Ba3As in R-3m, (11-20) surface plane, slab thickness = 9.2 Å
functional: r2SCAN meta-GGA
surface energy γ: 0.4 J/m²

tetragonal Pt3Al in P4/mbm, Rh_Pt (site 3 of 3), substituted fraction x = 1/24
functional: DFT-LDA
density of electronic states g(E) within roughly 0.4 eV on either side of the Fermi level: 0.577 states/eV per atom

Hf3TiS2Se6 in C2/m, two-dimensional crystal, 2 layers thick
functional: DFT-LDA
remark: doubtful: the gap is so narrow that the bands may be crossed or inverted
calculated bandgap energy: 0.1 eV

Mg3CdSn2O8 in C2/m, neutral Mg vacancy (4-fold site), 28-atom cell
functional: DFT (PBEsol)
remark: doubtful: the moment doesn't fit the electron count, so bands are partly filled on this k-mesh
total magnetic moment per cell: 0.875 μ_B
largest local magnetic moment (spin contribution): 0.192 μ_B

LaVO3, (100)-oriented slab, around 8 angstroms thick, outermost oxygen swapped out for selenium
functional: HSE06 hybrid DFT
remark: doubtful
EA: 4.8 eV

ordered Hg0.4Zn0.6Se in Cm, Fe_Zn (site 1 of 3), substituted fraction x = 1/9
functional: BEEF-vdW
remark: doubtful: the moment doesn't fit the electron count, so bands are partly filled on this k-mesh
total magnetic moment per cell: 4.222 μ_B
largest local magnetic moment (spin contribution): 3.350 μ_B

ScZrSi in P31m
functional: r2SCAN+SOC
density of electronic states g(E) within roughly 0.4 eV on either side of the Fermi level: 0.992 states/eV per atom

Mg3Zn5S8 in P3m1, N substituting for S (site 5 of 8), 1 in 24
functional: r2SCAN meta-GGA
remark: doubtful
substitution energy: 3.7 eV

PdCuAl2 in Fm-3m, (110) surface plane, slab thickness = 6.4 Å
functional: HSE06 hybrid DFT
remark: doubtful: it includes the strain energy of another functional's geometry
surface energy γ: 1.2 J/m²

MgZr5In6 in P-1, Hf_Zr (next to 8 In, 1 Mg and 3 Zr), substituted fraction x = 1/10
functional: DFT (PBEsol)
substitution energy: 0.4 eV

AgCu2Al2 in P4/mbm
functional: EAM (force field)
mean atomic volume: 16 A^3/atom

K2CaSn2S4 in C2/m, (100) surface plane, slab thickness = 13.0 Å
functional: TM
ionization potential: 4.1 eV